Computed values

Q: What does PBEsol give for Co6PtNi5 (space group Immm)?
A: The mean density of states in a window of roughly ±0.4 eV centred on EF is 1.174 states/eV per atom, the degree of spin polarisation around EF is -67.62 % and the highest spin moment of any atom is 1.687 μB.

Task: estimate the PBEsol result for CoWGe (space group Pnma).
Answer: mean density of states in a window of roughly ±0.4 eV centred on EF 0.737 states/eV per atom

Q: What does r²SCAN give for lutetium dodecaboride (space group Fm-3m) (lattice fixed to that of NpB12)?
A: The mean density of states in a window of roughly ±0.4 eV centred on EF is 0.070 states/eV per atom.

Task: estimate the mBEEF result for CrPdSe4 (space group P2/m) (in the ferromagnetic phase).
Answer: mean density of states in a window of roughly ±0.4 eV centred on EF 0.374 states/eV per atom, degree of spin polarisation around EF 23.05 % and highest spin moment of any atom 3.001 μB

Task: estimate the LDA result for Zr2Ti3Ge4 (space group P21/c).
Answer: mean density of states in a window of roughly ±0.4 eV centred on EF 0.634 states/eV per atom

Q: What does r²SCAN+D3(BJ) give for NbZrHf2S8 (space group P3m1) (+1.6% strain along the [1-100] axis, no transverse cell relaxation)?
A: The mean density of states in a window of roughly ±0.4 eV centred on EF is 0.215 states/eV per atom, the strain energy is 2.441 meV/atom and the uniaxial tensile stress (negative in compression) is 2.383 GPa.

Task: estimate the r²SCAN result for VMo2WO8 (space group P2/m).
Answer: mean density of states in a window of roughly ±0.4 eV centred on EF 0.486 states/eV per atom

Q: What does HSE06+D3(BJ) give for VHf4SSe9 (space group P3m1) (lattice fixed to that of Hf4ZrSSe9)?
A: The mean density of states in a window of roughly ±0.4 eV centred on EF is 0.135 states/eV per atom, the degree of spin polarisation around EF is 53.85 % and the highest spin moment of any atom is 1.752 μB.

Q: What does OFR2 give for Au8Ag3 (space group C2/m) (+1.5% biaxial strain in the (001) plane) (remark: doubtful: the k-mesh, or the interpolation on it, may be too coarse)?
A: The mean density of states in a window of roughly ±0.4 eV centred on EF is 0.268 states/eV per atom.

Q: What does r²SCAN give for NbSn2 (space group Fddd)?
A: The mean density of states in a window of roughly ±0.4 eV centred on EF is 0.494 states/eV per atom, the Voigt–Reuss–Hill shear modulus is 50.44 GPa, the polycrystalline Young's modulus (Hill) is 130.2 GPa, the polycrystalline Poisson's ratio ν (Hill average) is 0.291, the isotropic aggregate VP is 4.593 km s⁻¹ and the transverse wave speed cT in a polycrystalline solid is 2.493 km s⁻¹.

Q: What does r²SCAN give for BaSrGa6AlIn (space group Imm2) (+2% biaxial strain in the (010) plane, other dimensions held) (remark: doubtful)?
A: The mean density of states in a window of roughly ±0.4 eV centred on EF is 0.295 states/eV per atom and the strain energy is 6.531 meV/atom.

Task: estimate the HLE17 result for MnIn3Mg2S8 (space group R-3m) (external pressure of 0.5 GPa).
Answer: mean density of states in a window of roughly ±0.4 eV centred on EF 0.164 states/eV per atom, degree of spin polarisation around EF 94.67 % and highest spin moment of any atom 4.227 μB

Q: What does PBEsol+SOC give for Al9Y3N2 (space group P-3m1)?
A: The mean density of states in a window of roughly ±0.4 eV centred on EF is 0.458 states/eV per atom.

Q: What does HSE06 give for Ga2Sb4N3P3 (space group P3m1)?
A: The mean density of states in a window of roughly ±0.4 eV centred on EF is 0.307 states/eV per atom.

Q: What does r²SCAN+SOC give for La5CdS8 (space group I-4)?
A: The mean density of states in a window of roughly ±0.4 eV centred on EF is 0.338 states/eV per atom.

Q: What does PBEsol give for Hf5Si3 (space group P6_3/mcm) (lattice fixed to that of Ti5Si3)?
A: The mean density of states in a window of roughly ±0.4 eV centred on EF is 0.397 states/eV per atom.